DFT results

When cubic Gd3 In5 O12 (Ia3̄d, cubic) is calculated with BEEF-vdW (remark: the magnetic order is undecided), the highest magnetic moment on any atom is 6.87 Bohr magnetons and the magnetization is 0.84 T.

When GdRuIn5 (P4/mmm) is calculated with r2SCAN+rVV10, the highest magnetic moment on any atom is 7.18 Bohr magnetons, the magnetization is 0.00 T, the abs((N_↑ − N_↓)/(N_↑ + N_↓)) at EF is 0.00 % and the energy by which FM order is favored over the best competing order is -21 meV per magnetic atom.

When FeIrO4 (Cmmm) is calculated with r2SCANh, the highest magnetic moment on any atom is 3.93 Bohr magnetons, the magnetization is 0.00 T and the energy by which FM order is favored over the best competing order is -7 meV per magnetic atom.

When Mn3B (Cmcm) is calculated with r2SCAN meta-GGA, the highest magnetic moment on any atom is 2.94 Bohr magnetons, the magnetization is 0.00 T, the abs((N_↑ − N_↓)/(N_↑ + N_↓)) at EF is 0.00 % and the energy by which FM order is favored over the best competing order is -215 meV per magnetic atom.